a ZrSeS/WS2 van der Waals heterostructure was studied in HSE06 with r2SCAN's spin-orbit shift, where its calculated band gap E_g of WS2 equals 2.04 eV and its calculated band gap E_g of ZrSeS equals 1.38 eV. Within r2SCAN+rVV10, F-43m ZnS(110) on Pbam Bi2Al4O9(001) is found to have a work of separation per unit area of 0.269 J/m^2, a shortest film–substrate distance of 2.00 angstrom and an interface dipole of 1.82 eV. Within r2SCAN+rVV10, a TbMg (110)/ZnF2 (110) junction is found to have a shortest film–substrate distance of 1.95 angstrom and an interface dipole of -0.999 eV. Within HSE06+SOC, the In0.3125Ga0.6875As0.75Sb0.25/Al0.4375In0.5625As interface, strained to InP (001) is found to have a conduction band offset ΔE_c (positive if lower in In0.3125Ga0.6875As0.75Sb0.25) of 0.290 eV, a valence band offset ΔE_v (positive if lower in Al0.4375In0.5625As) of 0.509 eV, a calculated band gap E_g of In0.3125Ga0.6875As0.75Sb0.25 of 0.495 eV and a calculated band gap E_g of Al0.4375In0.5625As of 1.29 eV. Within r2SCAN+rVV10, an orthorhombic SrZrO3 (001)/BeTe (110) junction is found to have a work of separation per unit area of 1.62 J/m^2, a shortest film–substrate distance of 1.53 angstrom and an interface dipole of -1.53 eV. the InSb0.0625As0.9375/In0.4375Al0.5625As0.875Sb0.125 interface, strained to GaSb (001) was studied in HSE06+SOC, where its conduction band offset ΔE_c (positive if lower in InSb0.0625As0.9375) equals 0.669 eV, its valence band offset ΔE_v (positive if lower in In0.4375Al0.5625As0.875Sb0.125) equals 0.0613 eV, its calculated band gap E_g of InSb0.0625As0.9375 equals 0.208 eV and its calculated band gap E_g of In0.4375Al0.5625As0.875Sb0.125 equals 0.938 eV. Within DFT-r2SCAN, YHSe (space group #194) is found to have a ΔH_f of -1.63 eV/atom. Ti2GaN (space group P63/mmc) was studied in DFT-r2SCAN, where its ΔH_f equals -1.27 eV/atom. Im-3m Ta(110) on 4H SiC(10-10) was studied in r2SCAN+rVV10 with HSE06 band edges (remark: this method failed a lab check: a barrier's change between two metals on one substrate), where its n-type SBH equals 1.56 eV and its p-type SBH equals 1.58 eV. Within r2SCAN+rVV10, P6/mmm LaCu2(0001) on P63mc AlN(11-20), fit 2 (remark: this method failed a lab check: work of separation) is found to have a work of separation per unit area of 1.77 J/m^2. Within r2SCAN+rVV10, a Pt (110)/PbBr2 (001) junction, coincidence cell 2 (remark: this method failed a lab check: work of separation) is found to have a work of separation per unit area of 1.09 J/m^2. Within r2SCAN+rVV10 with HSE06 band edges, LiZnP (110) covered by ZnF2 (100) is found to have a valence band offset ΔE_v (positive if lower in LiZnP) of -4.70 eV and a conduction band offset ΔE_c (positive if lower in LiZnP) of -0.402 eV.